Computed values

When La4Sb3N (I-42d, No. 122) is calculated with r2SCAN+rVV10, the magnetic moment is 0.00 μB per atom.

When LiCl·H2O (Pmma) is calculated with r2SCAN+rVV10, the magnetic moment is 0.00 μB per atom.

We ran r2SCAN+U on AcNiF6 (P-1) and found that its magnetic moment is 0.00 μB per atom.

We ran r2SCAN+U on manganese orthoarsenate (P4332, No. 212) (remark: the magnetic order is undecided) and found that its magnetic moment is 0.00 μB per atom.

When kyawthuite (bismuth antimonate) is calculated with r2SCAN+rVV10, the magnetic moment is 0.00 μB per atom.

We ran r²SCAN on the palladium platinum lead silicide Pd3Pt3Pb2Si (P-62m, No. 189) and found that its magnetic moment is 0.00 μB per atom.

When La5YSc4Al5SiO23N (C2) is calculated with HSE, the magnetic moment is 0.00 μB per atom.

We ran r²SCAN on the calcium rhodium silicide CaRh2Si2 (I4/mmm, No. 139) and found that its magnetic moment is 0.00 μB per atom.

We ran r²SCAN on CdAlSbSe (R3m, No. 160) and found that its magnetic moment is 0.00 μB per atom.

When HfS2 (P63mc) is calculated with r2SCAN+D4, the magnetic moment is 0.00 μB per atom.

When scandium tungstate (Ia-3d, No. 230) is calculated with r²SCAN, the magnetic moment is 0.00 μB per atom.

When the magnesium manganese nitride MgMnN2 (Pnma, No. 62) is calculated with r²SCAN, the magnetic moment is 0.00 μB per atom.

When the thorium zirconium oxide Th3ZrO8 (R-3m, No. 166) is calculated with r²SCAN, the magnetic moment is 0.00 μB per atom.

We ran HSE on the cerium nitride Ce3N4 (I-43d, No. 220) and found that its magnetic moment is 0.00 μB per atom.

When Hf (P6/mmm) is calculated with r²SCAN, the magnetic moment is 0.00 μB per atom.

When the terbium platinum iodide Tb6PtI10 (P-1, No. 2) is calculated with r2SCAN+rVV10 (remark: 4f moments left out), the magnetic moment is 0.00 μB per atom.

We ran r²SCAN on CaLaRuSn (Pnma) and found that its magnetic moment is 0.00 μB per atom.

When L12 MgAl3 is calculated with r²SCAN, the magnetic moment is 0.00 μB per atom.

When the strontium protactinium oxide Sr2Pa2O7 (Fd-3m, No. 227) is calculated with r2SCAN+rVV10, the magnetic moment is 0.00 μB per atom.

We ran HSE on Li4Cu6Mg2As4S13 (I-42m, No. 121) and found that its magnetic moment is 0.00 μB per atom.

We ran r²SCAN on MgNiP (Pnma) and found that its magnetic moment is 0.00 μB per atom.

We ran r2SCAN+rVV10 on NaNiPtSi3 (P-3m1) and found that its magnetic moment is 0.00 μB per atom.

When the titanium ruthenium boride Ti3Ru5B2 (P4/mbm, No. 127) is calculated with r²SCAN, the magnetic moment is 0.00 μB per atom.

When K2NiSb2 (Cmcm) is calculated with r²SCAN, the magnetic moment is 0.00 μB per atom.